Simulation summary

Task: estimate the DFT-PBEsol result for CsO3Cl (No. 11).
Answer: mean distance from the Cs site to its 9 nearest neighbours 3.203 Å